Calculations on Zr₂As [I4/mmm, tetragonal] (P = 4 GPa) with r2SCAN yield a calculated band gap Eg of 0.00 eV.

Calculations on RbScO₂ [P6₃/mmc, hexagonal] (ε_[1-100] = -1%, uniaxial) with MS0 yield a calculated band gap Eg of 4.12 eV.

Calculations on NS₂O [P-1, triclinic] with HSE06+D3(BJ) yield a calculated band gap Eg of 3.03 eV.

With HSE06, we obtain for Sc₆Ir₃Ni₂Pd [Cmmm, orthorhombic] a calculated band gap Eg of 0.00 eV.

With PBEsol0+SOC, we obtain for Zn₂SnGeN₄ [I-4, tetragonal] (ε_[001] = -1%, uniaxial) a calculated band gap Eg of 2.64 eV.

With PBEsol, we obtain for YScInN₃ [I4mm, tetragonal] (under biaxial strain of +1.6% in the (001) plane, other dimensions fixed) a calculated band gap Eg of 0.62 eV.

With HSE12, we obtain for Zr6NiIn2 [P-62m] a calculated band gap Eg of 0.00 eV.

With HSE06, we obtain for LiScPtSi [F-43m, cubic] ((001) plane strained biaxially by +1%) a calculated band gap Eg of 1.58 eV.

Calculations on SrRuTeO₆ [P312, trigonal] with vdW-DF2 (remark: doubtful: the gap is so narrow that the bands may be crossed or inverted) yield a calculated band gap Eg of 0.06 eV.

With r2SCAN+SOC, we obtain for ZrTi₂S₃Se₃ [P3m1, trigonal] (using the ZrSn₂S₃Se₃ cell parameters) a calculated band gap Eg of 0.20 eV.

With HSE12s, we obtain for ZrMoTiTe₆ [R3, rhombohedral] a calculated band gap Eg of 0.00 eV.

Calculations on ScAgSSe [Cm, monoclinic] with HSE06 yield a calculated band gap Eg of 1.63 eV.